compound	symmetry	system	method	remark	formation energy [eV]
Mg$_{3}$O$_{8}$Zn$_{5}$	No. 6	neutral V$_{O}$ defect (site 4 of 8), 32-atom cell, from the pure elements	SevenNet-0 (machine-learned potential)	-	4.6
BrOSc	-	neutral V$_{Br}$ defect in a sheet, 24-atom cell, from the pure elements	BLYP	doubtful: it includes the strain energy of another functional's geometry	3.3
Fe$_{2}$O$_{9}$SnSr$_{3}$	No. 147	neutral Sn$_{Fe}$ defect, 45-atom cell, from the pure elements	r²SCAN+rVV10	-	-0.6
HoPtSb	No. 216	neutral V$_{Sb}$ defect, 24-atom cell, from the pure elements	HSE06	doubtful: it includes the strain energy of another functional's geometry	-7.8
InGaS2	P63mc	neutral Ga vacancy, 32-atom cell, from the pure elements	LDA	doubtful: it includes the strain energy of another functional's geometry	2.7
SrAg2GaSn	Imm2	neutral Ga interstitial, 25-atom cell, from the pure elements	SevenNet-0 (machine-learned potential)	-	1.0
Mg3Zn4O7	C2/m	neutral Mg-on-Zn antisite (site 1 of 2), 42-atom cell, from the pure elements	PBEsol	-	-2.9
CGaNbTi	No. 164	neutral V$_{C}$ defect (next to 6 Nb), 32-atom cell, from the pure elements	PET-OMat-S (machine-learned potential)	-	2.4
In$_{8}$P$_{7}$Sb	No. 160	neutral Sb$_{P}$ defect (site 2 of 7), 48-atom cell, from the pure elements	PBEsol+D3	doubtful: it includes the strain energy of another functional's geometry	0.4
AlLaPd$_{4}$	No. 65	neutral V$_{La}$ defect, 36-atom cell, from the pure elements	PET-MAD-S 1.6 (machine-learned potential)	-	4.7
RbLiAg2Br4	I222	neutral Br vacancy, 32-atom cell, from the pure elements	LDA	doubtful: it includes the strain energy of another functional's geometry	3.5
Cl$_{6}$OSr$_{4}$	No. 186	neutral V$_{Cl}$ defect (4-fold site), 44-atom cell, from the pure elements	LDA	doubtful: it includes the strain energy of another functional's geometry	5.5
GePtSc	No. 62	neutral Pt$_{Ge}$ defect, 24-atom cell, from the pure elements	PET-OMAD-S (machine-learned potential)	-	0.6
GaIn$_{5}$Y$_{6}$	No. 12	neutral V$_{Y}$ defect (next to 1 Ga, 7 In and 6 Y), 36-atom cell, from the pure elements	HSE06	doubtful: it includes the strain energy of another functional's geometry	1.3
Br$_{2}$Cl$_{4}$Cs$_{2}$Zr	No. 12	neutral V$_{Cs}$ defect, 36-atom cell, from the pure elements	r²SCAN+rVV10	-	6.1
CSi$_{8}$Sn	No. 8	neutral V$_{Si}$ defect (site 7 of 8), 30-atom cell, from the pure elements	BLYP	doubtful: it includes the strain energy of another functional's geometry	0.8